{"compound": "tetragonal TiAl (titanium aluminide)", "space_group": "P4/mmm", "system": "freestanding 0.76-nm-diameter nanowire oriented along the [110] direction, indices of the four-atom cell, 8 atoms per repeat, as Al4Ti4", "method": "RPBE on rescaled r2SCAN geometries", "remark": "this method missed its lab check on elements' work functions", "work function Φ [eV]": 3.96}
{"compound": "amorphous InGaZnO_x (In/Ga/Zn molar ratio 2/1/3)", "system": "Ga atom (bonded to 4 O; 3.66 Å from the defect) at an O vacancy holding two H (charge +2; as one H on metal and a hydroxyl; the missing O was bonded to 1 In and 3 Zn; nearest metals Zn at 1.7 Å, Zn at 2.2 Å, Zn at 2.2 Å, In at 2.5 Å and Zn at 3.0 Å)", "method": "DFT-r2SCAN", "remark": "such values missed their lab check; a learned potential made the glass; the sign means little, as η is near 1", "NQCC C_Q for Ga-71 [MHz]": -8.0, "electric field gradient asymmetry parameter": 0.90}
{"compound": "polar orthorhombic (Pca21) HfO2 with Sb on 18.8% of the cation sites and compensating vacancies on 4.69% of the O sites", "system": "stress-free, one quasi-random Hf26Sb6O61 cell, uniform polarization reversal with the polar and spacer layers swapping roles", "method": "DFT-PBEsol", "remark": "not checked against measurements; another path to the same state is lower", "polarization switching barrier [meV per formula unit]": 50.8}
{"compound": "gaseous SiH(NH2)", "system": "name: amidohydridosilicon", "method": "PBE0-D3(BJ)//ωB97X-D3(BJ)", "remark": "not checked against measurements", "vertical ionization energy [eV]": 8.71, "IP_ad [eV]": 8.33}
{"compound": "splitting of surface-bound Ta(NH3)Cl5 into surface-bound TaCl5 and NH3 on the nitrogen-terminated (10-11) face of the epsilon phase of TaN", "method": "harmonic transition-state theory on optB88-vdW//rev-vdW-DF2", "remark": "the same calculation in rev-vdW-DF2 missed its lab check on barriers; the barrier may be far too high, as the path may not begin at the reactant's lowest pose; only an estimate, as no saddle converged", "decadic logarithm of the forward rate coefficient in s⁻¹ at 200 °C": 7.9, "decadic logarithm of the forward rate coefficient in s⁻¹ at 300 °C": 8.7, "decadic logarithm of the forward rate coefficient in s⁻¹ at 400 °C": 9.3, "log10 of the reverse rate coefficient in s⁻¹ per surface site at 300 °C, for unit coverages of the reacting species": 0.0}
{"compound": "gallium zinc oxide (amorphous, 5 Ga per 1 Zn)", "system": "O atom (neighbours Ga at 1.86 Å (which has 4 O), Ga at 1.90 Å (4 O), Ga at 2.08 Å (5 O); 1.71 Å from the defect) at an O vacancy (charge +1; the missing O was bonded to 2 Ga and 1 Zn; nearest metals Ga at 1.7 Å, Ga at 2.5 Å, Zn at 2.8 Å, Ga at 3.4 Å and Ga at 3.6 Å)", "method": "DFT-r2SCAN", "remark": "a learned potential made the glass; it may ionize in a larger cell; this form is never the stable one in HSE06", "integrated s spin density within the atom's PAW sphere [electrons]": 0.014, "p component of the local spin magnetization in the PAW sphere [electrons]": 0.041}
{"compound": "a single W adatom on W(110) with Cu in a quarter of its top layer", "method": "r2SCAN+rVV10", "remark": "the added element's arrangement is assumed", "shortest distance to an W atom at the transition state of the lowest-barrier hop [Å]": 2.34, "h_TS of the easiest hop (zero at the clean surface's outermost atom) [Å]": 1.72, "net Bader charge at the saddle point of the lowest-energy hopping path [e]": -0.03, "magnitude of the adatom's Hirshfeld spin moment at the transition state of the lowest-barrier hop [μ_B]": 0.00}
{"compound": "antipolar o-Hf0.5Zr0.5O2 (Pbca) with Ge substituted at 6.25% of the cation sites", "system": "clamped to the polar phase's (001) plane at -1% biaxial strain, in its own lowest orientation, one quasi-random Hf15Zr15Ge2O64 cell", "method": "r2SCAN+rVV10", "effective coordination number around O": 3.4, "mean interatomic distance from O to its bonded neighbors [Å]": 2.119}
{"compound": "bare Cu(111) slab", "system": "C atom (bonded to H, N and C; one of 2 alike) of intact adsorbed pyridine, coverage 1.14 per nm²", "method": "RPBE ΔSCF on r2SCAN+rVV10 geometries", "remark": "not checked against measurements", "core-level C 1s binding-energy shift (relative to C bonded to H, N and C in gaseous pyridine, after adding the adsorbate-free surface's work function) [eV]": -1.40}
{"compound": "B at the coincidence interface of Ru(0001) with Al-terminated α-Al2O3(0001)", "system": "one solute atom per 0.76 nm², matched at 3:1 surface cells, rotated by 30°, Al2O3 strained by -1.6% and -1.6%", "method": "DFT-PBEsol", "remark": "not checked against measurements; an idealized interface, with no sites tried inside the Al2O3; the cell's two interfaces act on each other across the thin layer; a lower structure may exist", "energy change on moving the solute from an interstitial site in bulk Ru to the most stable segregation site [eV]": -0.52}
{"compound": "monoclinic zirconium dioxide", "system": "point defect Se_O, on the 4e site with 3 Zr + 1 O neighbours at a mean 2.21 Å", "method": "DFT-r2SCAN", "closest selenium–zirconium distance, charge state -2 [Å]": 2.45, "magnitude of the Se displacement from its lattice site for defect charge -2 [Å]": 1.19}
{"compound": "a-Si3N4 with an areal density of 4.3 per nm² for NH2 and 4.3 per nm² for NH", "system": "reaction [C2H3O2]* + Mo(MeCp)(CO)2(NO) → [C2H3O2]Mo(MeCp)(CO)(NO)* + CO (Mo(MeCp)(CO)2(NO) = dicarbonyl(methylcyclopentadienyl)(nitrosyl)molybdenum) at a full inhibitor layer of acetic acid (bound by AcOH + NH2* → C2H3O2* + NH3; 4.3 per nm²), 1.16 nm² cell", "method": "r2SCAN+rVV10", "remark": "not checked against measurements; an unconfirmed saddle; its edge-sharing tetrahedra may be unusually reactive; one patch of a glass that a learned potential made; the slab has a lower form", "ΔE_TS (vs. separated reactants) [eV]": 1.10, "ΔE‡ (from the adsorbed state) [eV]": 1.99}
{"compound": "hydroxylated monoclinic HfO2(-111), with 2.3 terminal OH and 2.3 bridging OH per nm²", "system": "band of the Hf-O stretch of OH bonded to Hf (mixed with the motion of the slab's own bonds; one mode per cell) at the reacting site before the step O-H* + ZnEt2 → O-ZnEt* + C2H6, 1.3 nm² cell", "method": "r2SCAN+rVV10", "remark": "such values missed their lab check in r2SCAN+rVV10; less sure, as it couples to atoms that were held", "harm. freq. [1/cm]": 538}
{"compound": "amorphous InGaZnO_x (In/Ga/Zn molar ratio 1/1/2)", "system": "Ga atom (neighbours O at 1.80, 1.83 and 1.87 Å; nearest metal Zn at 2.75 Å; 1.88 Å from the defect) with the most spin in its sphere at an O vacancy (charge +1; the missing O was bonded to 1 In, 1 Ga and 2 Zn; nearest metals Zn at 1.8 Å, Ga at 1.9 Å, In at 2.2 Å, Zn at 2.4 Å and In at 3.4 Å)", "method": "DFT-r2SCAN", "remark": "a learned potential made the glass; it may ionize in a larger cell; this form is never the stable one in HSE06", "integrated s spin density within the atom's PAW sphere [electrons]": 0.049, "p component of the local spin magnetization in the PAW sphere [electrons]": 0.071, "d spin density integrated over the atom's PAW sphere [electrons]": 0.013}
{"compound": "bare amorphous Al2O3", "system": "Cl atom (bonded to Al of the surface) of reacted TiCl4 (split into Cl3Ti (on Al and O) and Cl (on Al)), coverage 0.90 per nm²", "method": "HSE06 ΔSCF on r2SCAN+rVV10 geometries", "remark": "not checked against measurements; one small patch, and a learned potential made the glass; other products may be lower", "Cl 2p3/2 BE shift (reference: Cl attached to Ti in TiCl4 vapor) [eV]": -1.83}
{"compound": "second transition state in the aqueous cleavage of the Ge-H bond of Ge(GeH3)2(SiH3)-H (a cluster model of SiGe) by OH⁻", "system": "3 further explicit waters, etchant at 1 mol/L, direct path with no adduct; at this point: H transfer", "method": "B3LYP-D4/C-PCM", "Ge–H distance to the leaving group [Å]": 3.352, "imaginary frequency magnitude [1/cm]": 1277}
{"compound": "tetragonal NbSiAs", "space_group": "P4/nmm", "system": "r2SCAN structure", "method": "DFT-r2SCAN", "average Fermi velocity [×10⁵ m/s]": 4.59}
{"compound": "B-doped wurtzite GaN with B on 8.33% of cation sites", "system": "(0001) film at 0% biaxial strain, one quasi-random Ga44B4N48 cell, uniform polarization reversal through the layered hexagonal structure", "method": "DFT (LDA)", "remark": "not checked against measurements", "polarization switching barrier [meV per formula unit]": 497.8, "relative energy of the reversed state (initial state = 0, dopants not redistributed) [meV per formula unit]": 0.0}
{"compound": "Al-terminated RuAl(100) with one Ru atom 1.3 Å below the surface replaced by Br", "method": "BEEF-vdW on rescaled rev-vdW-DF2 geometries", "remark": "the same calculation in rev-vdW-DF2 missed its lab check on pure metals; metastable, as the impurity lies over 1 eV lower away from the site", "reaction energy for substituting Br for Ru, consuming HBr(g) and yielding ½ H2(g) and Ru(s) [eV]": 4.48, "energy of the impurity at this site relative to the same kind of site 4.3 Å deep (negative means more stable here) [eV]": 0.63}
{"compound": "Pca2₁ Hf0.5Zr0.5O2 with 6.25% Y on cation sites, compensated by vacancies on 1.56% of O sites", "system": "clamped to the polar phase's (001) plane at +2% biaxial strain, in its own lowest orientation, one quasi-random Hf15Zr15Y2O63 cell", "method": "r2SCAN+rVV10", "remark": "not checked against measurements", "energy difference from the polar Pca2_1 film, E − E_film(Pca2_1) [meV per formula unit]": -14.6}
{"compound": "amorphous InGaZnO4 of low density (4.75 g/cm³)", "system": "Zn atom (bonded to 4 O at 1.85 to 2.18 Å), defect-free, quenched sample 3", "method": "DFT-r2SCAN", "remark": "such values missed their lab check; a learned potential made the glass", "QCC C_Q for Zn-67 [MHz]": -35.0, "electric field gradient asymmetry parameter": 0.34}
{"compound": "tellurium-doped Si3Ge (P-4m2) with [Te_Si] = 1.5×10²¹ cm⁻³ (4.17% of that sublattice)", "system": "ordered alloy, periodic array of neutral dopants, site beside 2 Si and 2 Ge, at the undoped r2SCAN lattice, site symmetry mm2, no spin-orbit coupling", "method": "LAK on r2SCAN geometries", "remark": "not checked against measurements; another form is close in energy, and other methods may prefer it; the sampled k-points may miss some valleys", "Fermi level position above the CBM (pristine host, same electron density, compensating jellium) [eV]": 0.664}
{"compound": "defect complex V_O + 2 H near the heterointerface of an amorphous Al2O3 film on amorphous InGaZnO4", "system": "1.6 Å into the amorphous InGaZnO4 from interface 2", "method": "TASK", "remark": "one site in one model; one charge is only metastable; the passivant doesn't stay bonded at the defect; the same calculation in HSE06 missed its lab check", "+2/+1 trap level above the valence band edge of amorphous InGaZnO4 [eV]": 3.73}
{"compound": "gaseous W(CO)3(PF3)", "system": "name: tricarbonyl(trifluorophosphine)tungsten", "method": "ωB97M-V//ωB97X-D3(BJ)", "remark": "not checked against measurements", "IP_ad [eV]": 7.90}
{"compound": "IrCuAl2", "space_group": "Cmme", "system": "r2SCAN structure, axes a < c < b", "method": "DFT-HSE06", "Sharvin conductance per unit area through the (111) plane [×10¹⁵ S/m²]": 0.0834}
{"compound": "germanium–bromine neutral-atom pair in isolation", "system": "lowest electronic state found, relative to the separate atoms", "method": "scalar-relativistic ωB97M-V", "remark": "not checked against measurements", "interatomic potential at 0.6 Å [eV]": 1014.8, "interatomic potential at 0.7 Å [eV]": 568.7, "interatomic potential at 0.8 Å [eV]": 326.8, "interatomic potential at 0.9 Å [eV]": 198.4, "interatomic potential at 1 Å [eV]": 125.7, "interatomic potential at 1.1 Å [eV]": 81.49}
{"compound": "amorphous InGaZnO_x (In/Ga/Zn molar ratio 5/1/6)", "system": "Zn atom (neighbours O at 1.88, 1.94 and 2.11 Å; H at 1.62 Å; nearest metal Zn at 2.72 Å; 1.62 Å from the defect) at interstitial H (charge -1; as H on metal; nearest metals Zn at 1.6 Å, In at 2.0 Å, Zn at 3.0 Å, Ga at 3.1 Å and Zn at 3.2 Å)", "method": "r2SCAN ΔSCF", "remark": "not checked against measurements; a learned potential made the glass; usually not the lowest form at this charge; without the cell's charged background, about 0.2 eV higher per unit of positive charge", "ΔE_B(Zn 2p) with respect to the pristine-film Zn average [eV]": 0.08}
{"compound": "the gas-phase dissociation V(O)Me2 → V(O)Me + CH3", "method": "B2GP-PLYP-D3(BJ)//ωB97X-D3(BJ)", "remark": "not checked against measurements", "BDE(0 K) [eV]": 2.63}
{"compound": "Cd-doped wurtzite ZnS with Cd on 25% of cation sites", "system": "stress-free, one quasi-random Zn36Cd12S48 cell, single domain", "method": "DFT-PBEsol", "remark": "not checked against measurements", "stiffness coefficient C11 [GPa]": 113, "stiffness coefficient C12 [GPa]": 57, "stiffness coefficient C13 [GPa]": 47, "stiffness coefficient C33 [GPa]": 132, "stiffness coefficient C44 [GPa]": 24}
{"compound": "hydroxyl-covered hexagonal La2O3(0001) bearing 10.0 OH groups per square nanometer", "system": "C atom (in C2H5S; bonded to 3 H and C) of the adsorbed product of the step OH* + EtSH → SEt* + H2O, coverage 0.83 per nm²", "method": "HSE06 ΔSCF on r2SCAN+rVV10 geometries", "remark": "its lab check passed, but had no case like this; one of several forms of this termination; the surface is metastable, as it has a lower form; the product may have lower forms; a little less sure, as it converged slowly", "binding energy E_b of the carbon 1s level with respect to the vacuum level of the surface without adsorbates (calibrated to one measured line) [eV]": 289.29}
{"compound": "gaseous Hf(MeCp)2(OMe)⁻", "system": "singlet, anion of: methoxobis(methylcyclopentadienyl)hafnium", "method": "ωB97X-D3(BJ)", "remark": "more diffuse functions might bind the anion more", "zero point energy (ZPE) [eV]": 7.145}
{"compound": "Ta2AlC", "space_group": "P63/mmc", "system": "H migration by the interstitial mechanism, no tunneling, in the fastest direction, within the (001) plane", "method": "RPBE + harmonic transition-state theory on rescaled r2SCAN geometries and vibrations", "remark": "not checked against measurements", "log10 diffusivity (m²/s, T = 100 °C)": -12.5, "log10 diffusivity (m²/s, T = 400 °C)": -9.8, "log10 diffusivity (m²/s, T = 800 °C)": -8.5, "Arrhenius activation energy E_a of diffusion at 400 °C [eV]": 0.46, "log₁₀ of the diffusivity prefactor in m²/s at 400 °C": -6.4}